1. InGaZnO4 (amorphous, quench rate = 3 K/ps), O atom (of a hydroxyl; neighbours Ga at 1.84 Å (which has 4 O), Ga at 1.99 Å (3 O); H at 1.017 Å; 1.02 Å from the defect) at interstitial H (charge -1; as a hydroxyl; nearest metals Ga at 2.4 Å, Ga at 2.4 Å, Zn at 2.5 Å, In at 3.1 Å and In at 3.2 Å): DFT (r2SCAN) (remark: such values missed their lab check; a learned potential made the glass; metals trap two of the electrons, and in HSE06 such forms are almost never as stable as charge +1; includes a lasting rearrangement of the glass) C_Q (e²qQ/h) of ¹⁷O 4.61 MHz, asymmetry η_Q of the quadrupole coupling tensor 0.74